DFT results

am-SiO2 with a surface OH concentration of 4.1 per nm², N atom (in C3H10N, which has no bond to the surface; bonded to H and 3 C; donating an H bond to O) of reacted NMe3 (turned into C3H10N (with H from the slab, with no bond to the surface)), surface concentration Γ = 0.69 nm⁻² | r2SCAN ΔSCF on r2SCAN+rVV10 geometries (remark: its lab check passed, but had no case like this; one small patch, and a learned potential made the glass; the surface is metastable, as it has a lower form; other products may be lower) | core-level N 1s binding energy (from the vacuum level of the adsorbate-free surface, calibrated to one measured line): 407.42 eV
amorphous-phase Al3O3N, reaction Al-O + H2O → Al-OH + H-O of one molecule with one Al-O bond, one representative scissile bond of 1.72 Å making angles of 109° and 144° at O, first shells: 3 O and 1 N around the attacked Al, 3 Al around the leaving O | PBE0-D3(BJ) on r2SCAN+rVV10 geometries (remark: barely checked against measurements; a learned potential made the glass; other bonds change too; probably about 0.2 eV too low, to judge by coupled cluster on molecules; the search is unsure in glasses with a metal; includes the molecule's move from another atom, where it may react more easily; the attacked bond doesn't fully break) | activation barrier (from the molecule's lowest state beside the bond): 0.31 eV
CuAl2 (copper dialuminide) (I4/mcm, #140), nitrogen trapped by the aluminum vacancy, N adjacent to 4 Al, including the cost of creating the vacancy, NH3 as N source with H2 as by-product, elemental reservoir for the removed Al | PBEsol on rescaled r2SCAN geometries (remark: not checked against measurements) | solution energy (without zero-point energy): 1.22 eV | solution energy (with zero-point energy from r2SCAN): 0.82 eV
a shorted capacitor of polar (Pca21) Hf0.5Zr0.5O2 (111) between Ru(0001) electrodes, 6 cation planes thick, ordered alloy, hcp Ru strained to fit the film, abrupt single-domain model, polarization counted from cubic fluorite, with 1 O added for each outermost cation at its top interface, polarized away from the top interface | PBEsol on r2SCAN+rVV10 geometries (remark: not checked against measurements) | shift of the top interface's electron barrier from the stoichiometric interface's: 0.69 eV